Simulation summary

We ran DFT (r2SCAN) on the (103) surface plane of Al2GaFe3 (Pmmm, orthorhombic) and found that its electron work function is 4.5 eV. We ran DFT (r2SCAN) on Nb4SrO6 (P4/mmm, tetragonal) and found that its calculated density is 6.54 g/cc, its E_compound − E_competing phases is 5 meV per atom, its cohesive energy is 6.69 eV atom⁻¹ and its electronic density of states at the Fermi level N(EF) is 0.21 per eV per atom. When the (010) surface of Li4Pr3Ge4 (Immm) is calculated with DFT (r2SCAN), the electron work function is 3.0 eV. When SrCd2Cl6 (P-31m) is calculated with G0W0 from r²SCAN, the offset of the lowest direct bandgap above the fundamental bandgap in one-shot GW before excitonic corrections is 0.28 eV. We ran DFT (r2SCAN) on the (021) surface plane of AlYGeO5 (Pbam, orthorhombic) and found that its γ_surf is 1.6 J/m^2. When CaGa2Sb2O7 (R32) (face: (0 0 1)) is calculated with a search for surface states (r²SCAN) (remark: may differ on a face or cut of like energy), the computed energy range of the band gap covered by surface states is 0.62 eV, the computed in-gap extent of occupied surface states above the bulk VBM is 0.62 eV and the computed energy depth to which empty surface states extend into the bandgap is 0.00 eV. When the (103) surface plane of InNiHo2 (P4/mmm, tetragonal) (spin polarisation off) is calculated with DFT (r2SCAN) (remark: perhaps lowered by a distortion), the γ_surf is 1.1 J/m^2. When the (100) surface plane of Tl2Li2GeTe4 (Fmm2, orthorhombic) is calculated with r²SCAN+rVV10, the semi-local DFT electron affinity (EA) is 4.01 eV and the ionisation energy I at the semilocal level is 4.76 eV. When Cu2HgGeTe3Se (Cm) is calculated with r²SCAN+rVV10, the G is 23 GPa and the Young modulus is 60 GPa. We ran G0W0 from r²SCAN on Ga2MgSiN4 (Pmn21, orthorhombic) and found that its computed Eg^G₀W₀ is 4.92 eV. We ran DFT (PBEsol) on the (100) surface of CaLa4N4 (I4/m) and found that its γ_surf is 0.8 J/m^2. When La2Si3O9 (P63/m, hexagonal) is calculated with an optimally tuned hybrid with spin-orbit coupling, the computed electronic band gap is 7.7 eV. We ran hybrid DFT (HSE06) on Ti2MgCaO6 (Pmc21, orthorhombic) and found that its computed electronic band gap is 4.2 eV. We ran PBE0 on CoGa15Si16O48 (P31m) and found that its computed electronic band gap is 3.0 eV. When SnAg2SrS4 (I222, orthorhombic) is calculated with r²SCAN+rVV10, the G is 17 GPa and the Young modulus is 45 GPa. When NaFeO2 (Pna21) is calculated with r²SCAN+U, the enthalpy of formation is -1.8 eV atom⁻¹. Experimentally, it has a formation enthalpy of -698.3 kJ/mol (orthorhombic, 298 K).